Relaxed structures from a DFT study of an Al vacancy near the interface of SiO2 on the polar faces of Al0.25Ga0.75N

They can include metastable forms and reference structures, such as a clean host or a free molecule. Learned potentials proposed many of the starting structures, and made any amorphous part.

A periodic cell (Al19Ga59H6N75O73Si33, charge -3), relaxed in r2SCAN:
265
Lattice="11.4786 0 0 -0.4415 11.4701 0 0.8757 -0.6175 24.9292" pbc="T T T"
N 2.331 8.834 0.437
N 8.519 7.172 0.485
N 4.655 11.058 0.576
N 9.439 4.149 0.652
N 6.269 4.888 0.72
N 3.326 5.709 0.706
N 0.192 6.439 0.691
N 5.445 7.932 0.677
N 7.262 1.9 0.843
N 1.067 3.387 0.827
N 10.791 9.563 0.827
N 7.819 10.331 0.834
N 1.917 0.413 0.853
N 10.411 1.128 0.903
N 4.166 2.684 0.925
Ga 10.329 7.711 1.236
Ga 4.126 9.298 1.239
Ga 3.782 0.841 1.331
Ga 11.188 4.693 1.341
Ga 8.065 5.394 1.251
Ga 1.953 7.028 1.279
Ga 7.246 8.516 1.32
Al 1.089 10.061 1.294
Ga 6.821 0.087 1.362
Ga 9.05 2.389 1.403
Ga 2.821 3.963 1.423
Al 5.053 6.171 1.379
Al 9.524 10.852 1.436
Al 0.628 1.654 1.456
Ga 5.942 3.164 1.487
N 8.082 5.44 3.21
N 2.017 7.02 3.241
N 10.322 7.721 3.191
N 7.198 8.482 3.246
N 4.15 9.228 3.215
N 1.149 9.981 3.195
N 6.809 0.091 3.29
N 3.773 0.853 3.284
N 0.667 1.648 3.306
N 9.021 2.405 3.329
N 2.85 3.996 3.337
N 11.214 4.689 3.268
N 5.052 6.22 3.262
N 9.495 10.798 3.29
N 5.951 3.206 3.381
Ga 1.99 0.331 3.886
Ga 10.368 1.122 3.945
Ga 9.437 4.211 3.937
Al 6.368 4.975 3.92
Al 3.306 5.748 3.913
Ga 0.208 6.482 3.889
Ga 8.563 7.214 3.89
Al 5.464 7.99 3.906
Al 2.436 8.763 3.913
Ga 10.823 9.499 3.878
Ga 7.709 10.278 3.917
Ga 7.252 1.881 3.97
Ga 4.169 2.663 3.958
Ga 1.077 3.438 3.959
Ga 4.616 11.012 3.958
N 1.983 0.348 5.808
N 6.4 4.965 5.779
N 3.267 5.76 5.778
N 0.241 6.449 5.837
N 8.592 7.224 5.803
N 5.457 8.037 5.791
N 2.468 8.746 5.823
N 10.82 9.51 5.804
N 7.681 10.327 5.829
N 10.372 1.115 5.86
N 7.247 1.853 5.882
N 4.167 2.67 5.875
N 1.047 3.448 5.872
N 9.504 4.215 5.864
N 4.649 11.008 5.905
Al 1.988 6.984 6.431
Al 6.837 0.094 6.469
Ga 3.742 0.861 6.481
Ga 0.67 1.629 6.49
Ga 9.033 2.405 6.468
Ga 5.957 3.209 6.516
Ga 2.835 3.986 6.489
Al 11.24 4.701 6.475
Ga 8.127 5.468 6.533
Ga 10.346 7.732 6.483
Ga 7.242 8.498 6.52
Ga 1.107 10.034 6.461
Ga 9.471 10.776 6.474
Ga 5.069 6.239 6.553
Al 4.218 9.241 6.603
N 6.857 0.128 8.336
N 1.988 6.966 8.312
N 3.685 0.959 8.408
N 0.708 1.587 8.417
N 9.047 2.399 8.375
N 2.825 3.925 8.407
N 11.245 4.665 8.352
N 5.076 6.009 8.388
N 10.38 7.737 8.407
N 7.405 8.525 8.35
N 1.075 10.125 8.397
N 9.508 10.805 8.395
N 5.947 3.181 8.452
N 8.102 5.43 8.472
N 4.124 9.368 8.492
Al 4.166 2.72 8.941
Ga 2.359 8.778 8.907
Ga 4.628 11.164 8.928
Ga 10.378 1.125 8.967
Ga 7.285 1.897 9.037
Ga 9.475 4.178 9.04
Ga 3.379 5.716 9.042
Ga 0.212 6.457 8.974
Ga 10.823 9.518 9.047
Ga 7.692 10.232 8.98
Al 2.002 0.37 9.07
Ga 1.088 3.386 9.069
Al 6.356 4.967 9.131
Ga 8.539 7.261 9.104
Al 4.361 9.132 10.681
N 4.146 2.702 10.777
N 10.374 1.127 10.876
N 0.283 6.48 10.9
N 2.502 8.702 10.86
N 7.768 10.264 10.914
N 4.659 11.027 10.893
N 2.048 0.365 11.02
N 7.331 1.89 10.987
N 1.052 3.282 11.019
N 9.512 4.089 10.953
N 3.289 5.708 11.037
N 8.647 7.218 11.049
N 10.93 9.549 11.029
N 6.382 4.897 11.111
Al 2.011 6.981 11.232
Ga 9.529 10.794 11.332
N 5.521 8.002 11.421
Ga 6.87 0.069 11.523
Ga 3.883 0.934 11.452
Ga 11.281 4.674 11.537
Al 0.609 1.503 11.622
Al 9.082 2.352 11.585
Ga 5.884 3.062 11.558
Ga 8.215 5.402 11.641
Ga 2.828 3.888 11.651
Ga 10.418 7.736 11.729
Ga 7.295 8.495 11.725
Ga 1.283 10.006 11.688
Ga 5.069 6.239 11.838
O 5.082 1.948 13.023
O 11.669 0.894 13.22
H 2.825 3.781 13.175
H 10.629 7.839 13.241
O 6.995 -0.078 13.302
O 9.322 2.092 13.284
O 11.395 5.101 13.302
O 8.687 5.225 13.389
O 1.769 9.709 13.435
O 7.706 8.924 13.484
O 4.944 5.926 13.691
Si 10.271 1.034 14.048
Si 7.494 10.38 14.115
Si 10.074 5.24 14.189
O 9.028 11.063 14.165
O 3.249 7.747 14.529
Si 5.173 2.274 14.614
Si 2.721 9.279 14.642
O 6.361 3.406 14.748
O 4.036 10.238 14.714
Si 4.078 6.409 14.942
O 3.718 2.781 15.136
O 10.063 6.571 15.168
O 10.123 4.053 15.289
O 2.918 5.308 15.32
O 6.644 10.309 15.534
O 5.55 1.023 15.56
O 10.66 1.509 15.555
O 1.13 3.3 15.736
Si 5.132 10.881 15.719
Si 2.671 3.796 15.826
O 7.685 5.629 15.869
Si 11.047 3 16.05
Si 7.063 4.11 16.023
O 1.942 9.39 16.066
Si 8.898 6.682 16.255
O 4.955 6.659 16.355
O 8.579 8.273 16.51
O 8.078 3.059 16.723
O 10.893 9.632 16.654
O 5.858 4.316 17.099
O 4.616 10.524 17.229
Si 0.899 9.336 17.262
Si 9.424 9.408 17.305
O 2.965 3.767 17.405
O 8.565 10.769 17.541
O 10.564 3.088 17.623
Si 5.511 5.802 17.638
O 9.392 6.184 17.728
O 0.935 7.881 18.018
Si 8.993 2.986 18.06
O 1.307 10.495 18.35
O 6.843 6.301 18.486
O 4.337 5.628 18.74
O 8.742 1.592 18.828
Si 3.091 4.589 18.761
O 9.802 8.953 18.828
Si 4.782 10.983 18.761
Si 8.356 0.031 18.852
Si 8.351 5.789 18.902
O 6.777 -0.141 18.97
O 4.389 0.888 19.034
O 1.772 5.495 19.028
O 8.494 4.175 19.068
Si 1.318 7.016 19.338
O 4.321 9.748 19.737
O 3.331 3.406 19.829
Si 1.583 -0.399 19.858
O 2.058 1.137 20.057
Si 3.544 1.824 20.066
O 2.558 7.768 20.054
Si 9.836 9.865 20.173
O 8.522 10.791 20.188
O 8.834 6.496 20.273
O 11.519 6.857 20.337
O 11.074 10.899 20.279
Si 3.206 9.091 20.72
O 2.038 10.202 20.884
Si 10.105 7.125 21.056
O 9.922 8.72 21.295
O 4.387 1.851 21.442
O 5.829 -0.288 22.066
O 3.661 8.656 22.225
Si 5.285 1.133 22.555
O 10.068 6.458 22.556
O 6.165 8.628 23.141
O 5.37 4.172 23.216
O 11.493 4.301 23.244
O 1.586 7.311 23.232
O 6.48 1.926 23.317
O 10.266 1.915 23.334
O 8.801 4.068 23.346
O 2.781 4.697 23.325
O 7.411 6.246 23.397
O 8.234 -0.569 23.54
O 1.588 0.862 23.468
O 4.702 6.599 23.523
Ga 6.045 10.364 23.532
O 8.738 8.331 23.58
Si 2.734 8.374 23.554
O 10.363 10.343 23.583
O 4.162 0.647 23.695
Ga 7.042 3.704 23.719
Ga 1.221 5.57 23.68
Si 8.959 6.748 23.697
O 2.042 9.858 23.667
Si 10.242 3.456 23.771
Si 4.231 5.065 23.844
Si 6.166 7.235 23.84
Ga 11.322 0.582 23.868
Si 2.757 -0.062 24.028
Si 8.895 9.86 23.999
H 8.103 1.245 24.748
H 1.971 2.759 24.732
H 11.62 9.037 24.736
H 5.122 2.097 24.841

A periodic cell (Al19Ga59H6N75O73Si33, charge +4, net moment 1 μB), relaxed in r2SCAN:
265
Lattice="11.4786 0 0 -0.4415 11.4701 0 0.8757 -0.6175 24.9292" pbc="T T T"
N 2.304 8.811 0.434
N 8.503 7.142 0.491
N 4.627 11.046 0.564
N 9.415 4.129 0.683
N 6.246 4.865 0.737
N 3.295 5.69 0.704
N 0.167 6.418 0.683
N 5.43 7.912 0.685
N 1.041 3.377 0.839
N 10.763 9.537 0.831
N 1.889 0.403 0.866
N 10.387 1.123 0.925
N 7.234 1.893 0.866
N 4.142 2.676 0.948
N 7.792 10.308 0.869
Ga 4.089 9.289 1.146
Ga 8.035 5.368 1.203
Ga 1.924 7.008 1.213
Ga 10.311 7.688 1.176
Ga 7.236 8.494 1.247
Al 1.06 10.053 1.231
Ga 6.787 0.076 1.29
Ga 3.75 0.829 1.265
Ga 11.162 4.679 1.307
Al 5.02 6.139 1.323
Al 0.606 1.643 1.436
Ga 9.025 2.37 1.383
Ga 2.791 3.95 1.393
Al 9.512 10.846 1.39
Ga 5.915 3.15 1.482
N 8.044 5.422 3.231
N 5.006 6.194 3.245
N 1.976 7 3.233
N 10.308 7.715 3.19
N 4.1 9.226 3.188
N 1.107 9.98 3.182
N 6.769 0.096 3.288
N 3.738 0.843 3.285
N 0.643 1.638 3.319
N 2.814 3.975 3.35
N 11.177 4.677 3.283
N 7.189 8.48 3.282
N 9.483 10.798 3.293
N 8.98 2.39 3.356
N 5.914 3.197 3.418
Al 5.404 7.973 3.704
Ga 1.962 0.318 3.844
Al 3.252 5.73 3.84
Ga 0.182 6.466 3.83
Ga 8.575 7.173 3.782
Al 2.375 8.749 3.818
Ga 10.806 9.494 3.824
Ga 7.695 10.331 3.782
Ga 10.348 1.128 3.9
Ga 7.214 1.875 3.948
Ga 4.126 2.639 3.92
Ga 1.041 3.427 3.921
Ga 9.405 4.192 3.898
Al 6.326 4.966 3.874
Ga 4.575 11.008 3.872
N 5.43 8.019 5.646
N 1.959 0.333 5.824
N 6.325 4.996 5.816
N 3.222 5.753 5.771
N 0.189 6.451 5.848
N 8.568 7.232 5.821
N 2.405 8.725 5.781
N 10.799 9.512 5.811
N 10.337 1.119 5.865
N 7.187 1.84 5.919
N 4.126 2.639 5.896
N 1.005 3.446 5.879
N 9.44 4.22 5.882
Ga 7.22 8.525 5.894
N 7.652 10.343 5.852
N 4.608 10.961 5.917
Ga 4.982 6.275 6.329
Al 4.145 9.188 6.303
Ga 0.644 1.623 6.447
Ga 8.989 2.395 6.428
Ga 2.791 3.955 6.417
Al 11.191 4.698 6.431
Al 1.925 6.981 6.37
Ga 10.339 7.751 6.431
Ga 1.084 10.031 6.432
Ga 9.475 10.79 6.406
Al 6.764 0.086 6.457
Ga 3.717 0.824 6.464
Ga 5.898 3.202 6.464
Ga 8.085 5.468 6.481
N 11.197 4.684 8.34
N 1.951 6.972 8.303
N 4.357 8.837 8.281
N 6.77 0.113 8.387
N 3.737 0.852 8.448
N 0.707 1.582 8.416
N 8.985 2.387 8.372
N 2.847 3.948 8.382
N 5.045 6.601 8.393
N 10.315 7.799 8.419
N 1.132 10.088 8.437
N 9.502 10.783 8.371
N 5.869 3.342 8.451
N 8.026 5.508 8.473
Al 4.144 2.693 8.95
N 4.952 7.836 8.919
Ga 10.38 1.154 8.983
Ga 7.204 2.012 9.04
Ga 1.048 3.397 9.043
Ga 9.448 4.144 9.018
Ga 0.17 6.454 8.967
Ga 2.301 8.706 9.026
Al 2.01 0.375 9.084
Ga 3.151 5.68 9.099
Ga 10.818 9.564 9.141
Ga 7.8 10.663 9.131
Ga 4.616 11.063 9.127
Al 6.34 5.045 9.207
Ga 8.808 7.036 9.264
N 4.094 2.747 10.78
N 10.303 1.122 10.88
N 9.431 4.13 10.925
N 0.182 6.523 10.888
N 2.405 8.699 10.927
N 7.705 10.289 10.942
N 2.02 0.413 11.026
N 7.253 1.937 10.985
N 0.995 3.331 10.985
N 3.222 5.746 11.038
N 6.304 4.984 11.13
N 8.549 7.267 11.096
N 10.853 9.604 11.129
N 4.54 11.01 11.062
Al 1.892 6.971 11.349
Ga 6.787 0.143 11.583
Ga 3.818 1.043 11.589
Al 0.562 1.557 11.58
Al 9.036 2.385 11.573
Ga 5.809 3.1 11.62
Ga 11.201 4.687 11.558
Ga 2.75 3.888 11.683
Ga 8.156 5.394 11.729
Ga 1.198 10.101 11.686
Ga 9.476 10.86 11.682
Ga 10.385 7.775 11.832
N 5.333 8.111 11.816
Ga 7.247 8.561 11.795
Al 3.906 9.402 11.877
Ga 4.956 6.181 11.973
O 5.048 1.944 13.024
O 11.717 0.941 13.178
H 2.804 3.821 13.198
O 2.587 9.827 13.173
O 6.968 -0.111 13.316
O 9.338 2.154 13.251
O 11.415 5.203 13.268
H 10.561 7.876 13.345
O 8.736 5.263 13.395
O 7.693 8.925 13.513
O 4.932 5.862 13.747
O 9.11 11.07 13.733
Si 10.32 1.121 14
Si 7.537 10.408 14.119
Si 10.121 5.254 14.239
O 3.252 7.683 14.482
Si 5.185 2.282 14.664
O 6.396 3.387 14.726
Si 2.981 9.261 14.738
O 4.405 9.998 14.868
Si 4.055 6.342 15.031
O 3.719 2.777 15.112
O 10.19 3.987 15.213
O 10.106 6.568 15.199
O 2.881 5.258 15.317
O 5.562 0.991 15.531
O 10.625 1.459 15.529
O 6.898 10.477 15.6
O 1.148 3.2 15.734
O 7.74 5.619 15.841
Si 2.665 3.746 15.883
O 1.911 9.502 15.891
Si 5.331 10.899 15.871
Si 7.1 4.109 16.036
Si 11.062 2.954 16.075
Si 8.929 6.684 16.303
O 4.942 6.654 16.374
O 8.632 8.283 16.517
O 10.928 9.638 16.645
O 8.107 3.053 16.727
O 5.858 4.327 17.052
Si 0.951 9.368 17.226
O 4.781 10.559 17.331
O 3 3.742 17.433
Si 9.481 9.397 17.364
O 10.575 3.077 17.613
O 8.636 10.76 17.615
Si 5.535 5.792 17.675
O 9.427 6.168 17.749
O 1.056 7.899 17.929
Si 9.007 2.981 18.094
O 1.406 10.512 18.292
O 6.882 6.296 18.465
Si 3.111 4.589 18.792
O 4.364 5.621 18.757
Si 8.446 0.031 18.941
O 8.804 1.593 18.864
Si 8.38 5.786 18.933
O 9.882 8.916 18.861
Si 4.886 10.998 18.898
O 1.797 5.51 18.984
O 6.872 -0.129 19.093
O 4.471 0.889 19.134
O 8.507 4.173 19.081
Si 1.358 7.035 19.296
Si 1.658 -0.384 19.816
O 4.414 9.71 19.779
O 3.367 3.424 19.862
O 2.082 1.163 20.007
O 2.578 7.784 20.045
Si 3.562 1.843 20.105
Si 9.923 9.843 20.206
O 11.164 10.866 20.248
O 8.858 6.505 20.294
O 11.544 6.878 20.278
O 8.623 10.785 20.26
Si 3.247 9.089 20.718
O 2.126 10.248 20.859
Si 10.154 7.124 21.047
O 9.988 8.712 21.344
O 4.323 1.883 21.531
O 5.819 -0.256 22.036
O 3.652 8.659 22.247
Si 5.26 1.141 22.58
O 10.106 6.437 22.557
O 5.362 4.157 23.22
O 1.546 7.293 23.239
O 6.162 8.615 23.151
O 11.497 4.232 23.278
O 2.757 4.672 23.328
O 6.454 1.904 23.388
O 10.176 1.878 23.393
O 8.795 4.104 23.402
O 7.4 6.219 23.393
O 1.567 0.87 23.499
O 4.685 6.585 23.537
Si 2.694 8.36 23.527
Ga 6.033 10.357 23.46
O 8.216 -0.583 23.599
Ga 1.193 5.546 23.627
O 8.727 8.291 23.622
O 4.165 0.59 23.74
Ga 7.031 3.684 23.686
Si 8.96 6.698 23.661
O 1.986 9.833 23.71
O 10.359 10.316 23.663
Ga 11.298 0.574 23.844
Si 10.219 3.429 23.78
Si 4.209 5.046 23.814
Si 6.157 7.209 23.812
Si 2.73 -0.078 24.02
Si 8.877 9.828 24.002
H 1.942 2.747 24.741
H 11.584 9.017 24.737
H 8.073 1.263 24.768
H 5.128 2.104 24.862

A periodic cell (Al19Ga59H6N75O73Si33, charge +4, net moment 1 μB), relaxed in r2SCAN:
265
Lattice="11.4786 0 0 -0.4415 11.4701 0 0.8757 -0.6175 24.9292" pbc="T T T"
N 2.299 8.825 0.412
N 8.518 7.176 0.501
N 4.628 11.071 0.557
N 9.427 4.156 0.693
N 3.318 5.705 0.724
N 0.179 6.43 0.688
N 5.424 7.939 0.67
N 7.233 1.922 0.835
N 1.048 3.38 0.848
N 6.287 4.955 0.778
N 10.746 9.55 0.849
N 7.785 10.327 0.84
N 1.872 0.401 0.853
N 10.373 1.12 0.924
N 4.145 2.698 0.89
Ga 1.928 7.025 1.237
Ga 10.321 7.702 1.222
Ga 4.08 9.316 1.166
Ga 6.799 0.099 1.312
Ga 3.736 0.853 1.26
Ga 11.182 4.691 1.336
Ga 8.093 5.417 1.29
Ga 7.237 8.522 1.281
Al 1.045 10.055 1.256
Al 0.592 1.645 1.445
Ga 9.027 2.388 1.395
Ga 5.92 3.188 1.439
Ga 2.795 3.959 1.418
Al 5.023 6.197 1.387
Al 9.487 10.849 1.432
N 3.725 0.879 3.249
N 1.98 7.016 3.241
N 10.291 7.721 3.217
N 7.174 8.49 3.246
N 4.092 9.257 3.172
N 1.096 9.993 3.183
N 6.787 0.106 3.282
N 0.634 1.645 3.319
N 8.988 2.407 3.349
N 11.194 4.691 3.29
N 8.068 5.451 3.263
N 5.016 6.23 3.281
N 9.449 10.795 3.318
N 5.922 3.22 3.373
N 2.824 4 3.357
Al 5.41 8.028 3.764
Al 2.372 8.772 3.835
Ga 1.959 0.331 3.856
Ga 10.336 1.125 3.917
Ga 7.221 1.891 3.945
Ga 4.141 2.662 3.919
Ga 1.047 3.431 3.934
Ga 9.427 4.2 3.92
Al 6.345 4.979 3.887
Al 3.261 5.756 3.872
Ga 0.176 6.483 3.865
Ga 8.537 7.227 3.872
Ga 10.793 9.504 3.853
Ga 7.665 10.29 3.878
Ga 4.575 11.055 3.858
N 5.37 8.094 5.662
N 1.957 0.344 5.823
N 6.359 4.995 5.811
N 3.246 5.778 5.811
N 2.384 8.754 5.771
N 10.78 9.513 5.821
N 4.606 11.056 5.84
N 10.336 1.106 5.867
N 7.206 1.859 5.905
N 4.14 2.672 5.881
N 1.026 3.447 5.88
N 9.485 4.2 5.877
N 0.194 6.46 5.863
N 8.525 7.242 5.864
N 7.618 10.306 5.899
Ga 5.031 6.319 6.295
Ga 7.121 8.497 6.311
Al 4.105 9.313 6.324
Ga 2.806 3.968 6.425
Al 1.931 7.013 6.393
Ga 9.446 10.778 6.426
Al 6.76 0.109 6.458
Ga 3.71 0.866 6.469
Ga 0.638 1.623 6.455
Ga 9.007 2.389 6.451
Ga 5.914 3.21 6.473
Al 11.221 4.698 6.454
Ga 8.14 5.431 6.508
Ga 10.313 7.752 6.459
Ga 1.059 10.043 6.458
N 5.92 6.66 8.214
N 6.765 7.58 8.19
N 3.989 9.46 8.229
N 1.942 6.996 8.315
N 6.761 0.138 8.385
N 3.7 0.926 8.443
N 0.69 1.574 8.417
N 9.018 2.345 8.385
N 2.855 3.936 8.384
N 11.259 4.669 8.354
N 10.253 7.779 8.431
N 1.066 10.096 8.449
N 9.47 10.757 8.383
N 5.892 3.306 8.454
N 8.193 5.328 8.485
Ga 10.377 1.109 8.997
Ga 7.234 1.977 9.045
Al 4.159 2.705 8.97
Ga 0.107 6.474 8.982
Ga 2.371 8.769 8.999
Al 1.993 0.372 9.076
Ga 1.049 3.361 9.06
Ga 9.533 4.091 9.051
Ga 10.791 9.534 9.136
Ga 7.761 10.643 9.126
Ga 4.569 11.095 9.092
Al 6.517 4.925 9.215
Ga 2.95 5.627 9.153
Ga 8.591 7.092 9.177
N 4.111 2.753 10.801
N 10.317 1.098 10.898
N 0.195 6.505 10.901
N 2.41 8.705 10.924
N 7.697 10.274 10.942
N 2.02 0.404 11.024
N 7.272 1.922 10.994
N 1.024 3.312 11.005
N 9.48 4.091 10.962
N 3.229 5.757 11.032
N 6.346 4.952 11.131
N 8.544 7.24 11.077
N 10.844 9.58 11.128
N 4.541 11.028 11.059
Al 1.891 6.999 11.351
Ga 6.781 0.13 11.582
Ga 3.82 1.033 11.579
Al 0.571 1.536 11.597
Al 9.052 2.361 11.596
Ga 5.835 3.08 11.635
Ga 11.232 4.673 11.584
Ga 2.77 3.874 11.703
Ga 8.211 5.388 11.723
Ga 1.187 10.086 11.659
Ga 9.473 10.834 11.671
Ga 10.36 7.745 11.806
N 5.336 8.108 11.79
Ga 7.273 8.535 11.785
Ga 4.995 6.162 11.94
Al 3.902 9.42 11.861
O 5.06 1.94 13.038
O 11.729 0.932 13.2
H 2.832 3.891 13.217
O 2.589 9.822 13.169
O 6.974 -0.11 13.321
O 9.334 2.119 13.276
O 11.445 5.183 13.298
H 10.535 7.843 13.321
O 8.756 5.263 13.407
O 7.668 8.908 13.514
O 4.952 5.87 13.722
O 9.116 11.039 13.746
Si 10.327 1.09 14.012
Si 7.536 10.396 14.112
Si 10.138 5.243 14.248
O 3.263 7.672 14.485
Si 5.192 2.264 14.671
Si 2.974 9.25 14.719
O 6.399 3.372 14.75
O 4.395 9.989 14.871
Si 4.077 6.334 15.013
O 3.724 2.756 15.123
O 10.185 3.969 15.22
O 10.121 6.547 15.226
O 2.905 5.246 15.298
O 10.633 1.437 15.544
O 5.562 0.977 15.551
O 6.896 10.456 15.597
O 1.152 3.194 15.723
Si 2.669 3.74 15.866
O 7.749 5.587 15.866
O 1.879 9.478 15.857
Si 5.334 10.88 15.862
Si 11.068 2.938 16.071
Si 7.11 4.078 16.057
Si 8.933 6.659 16.312
O 4.968 6.627 16.361
O 8.599 8.252 16.515
O 10.885 9.614 16.629
O 8.116 3.019 16.747
O 5.874 4.301 17.085
Si 0.915 9.337 17.18
O 4.79 10.522 17.326
O 2.988 3.756 17.422
Si 9.439 9.375 17.353
O 10.594 3.071 17.616
O 8.595 10.738 17.616
Si 5.551 5.778 17.672
O 9.434 6.166 17.77
O 1.027 7.874 17.897
Si 9.031 2.964 18.101
O 1.375 10.47 18.253
O 6.888 6.279 18.486
O 4.367 5.63 18.749
Si 3.107 4.61 18.772
Si 5.307 -0.447 18.867
Si 8.422 0.031 18.936
O 8.849 1.576 18.88
Si 8.389 5.768 18.945
O 9.837 8.888 18.852
O 1.802 5.53 18.994
O 6.837 -0.048 19.083
O 4.415 0.903 19.058
O 8.522 4.155 19.089
Si 1.346 7.052 19.279
Si 1.595 -0.388 19.748
O 1.97 1.182 19.836
O 3.349 3.433 19.842
O 4.406 9.774 19.813
Si 3.449 1.835 19.985
O 2.551 7.841 20.02
Si 9.873 9.825 20.187
O 11.113 10.85 20.204
O 8.863 6.465 20.325
O 11.543 6.894 20.273
O 8.564 10.752 20.255
Si 3.209 9.141 20.708
O 2.099 10.318 20.827
Si 10.156 7.124 21.047
O 9.959 8.707 21.336
O 4.082 1.75 21.474
O 5.901 -0.224 22.029
O 3.611 8.716 22.249
Si 5.071 1.061 22.475
O 10.149 6.473 22.578
O 6.108 8.616 23.123
O 6.285 1.95 23.159
O 1.583 7.245 23.202
O 5.409 4.009 23.333
O 11.56 4.199 23.279
O 10.152 1.895 23.423
O 8.894 4.182 23.356
O 2.801 4.606 23.353
O 7.418 6.197 23.414
O 1.53 0.876 23.496
O 4.772 6.475 23.466
Si 2.653 8.374 23.523
Ga 6.016 10.355 23.51
O 8.196 -0.575 23.569
Ga 1.238 5.518 23.648
O 8.661 8.295 23.599
O 10.334 10.315 23.612
O 4.117 0.476 23.687
Si 9.016 6.73 23.688
O 1.878 9.81 23.697
Si 10.267 3.442 23.803
Ga 7.153 4.183 23.757
Si 6.155 7.232 23.825
Ga 11.262 0.568 23.855
Si 4.237 4.989 23.862
Si 2.653 -0.112 24.021
Si 8.86 9.838 23.988
H 8.128 1.281 24.739
H 5.093 2.147 24.805
H 1.947 2.754 24.75
H 11.559 9.032 24.757
